[r2SCAN+U] cubic Cu3F12LaLi4 in Im-3: magnetisation = 0.11 T, spin polarisation at Fermi level = -100 %
[r2SCAN+U] monoclinic Cu2F8Sb in C2/m: magnetisation = 0.080 T, spin polarisation at Fermi level = -100 %
[r²SCAN] Fe4CoGa in P4/mmm: magnetisation = 1.99 T, spin polarisation at Fermi level = -43 %
[r2SCAN+U] trigonal F6KMnTl in P-31c: magnetisation = 0.37 T
[r2SCAN+rVV10] triclinic Cl8H2HfRb in P-1: magnetisation = 0.035 T
[r²SCAN] tetragonal Sc2Zn5Zr in I4/mmm: magnetisation = 0.044 T, spin polarisation at Fermi level = 46 %
[r²SCAN] tetragonal CoCuZr6 in I4/mmm: magnetisation = 0.078 T, spin polarisation at Fermi level = 0.0 %
[r2SCAN+U+rVV10] monoclinic Br6CrKRb2 in P21/c: magnetisation = 0.11 T